1. YbCrF6 (R-3): HSE06 magnitude of the largest Cr magnetic moment within atomic spheres 2.43 Bohr magnetons, magnitude of the largest Yb magnetic moment within atomic spheres 0.99 Bohr magnetons
2. KNaWBr6 (P-31c): HSE06 magnitude of the largest W magnetic moment within atomic spheres 1.36 Bohr magnetons